First-principles data

With r2SCAN ΔSCF on r2SCAN+rVV10 geometries, we obtain for a surface Hf atom (bonded to 7 O; 1.8 Å below the adsorbate-free surface's top heavy atom) beside reacted HCOOH (split into CHO2 (on Hf) and H (on O)) on hydroxylated m-HfO2(-111) with terminal and bridging OH coverages of 2.3 and 2.3 nm⁻² (surface coverage 0.76 nm⁻²) (remark: its lab check passed, but had no case like this; its calibration, in a metal, may not carry over; other products may be lower; less sure for a transition metal in a compound) a Hf 4f7/2 core ionization energy (relative to the vacuum level of the surface with no adsorbate, calibrated using one experimental peak) of 21.51 eV.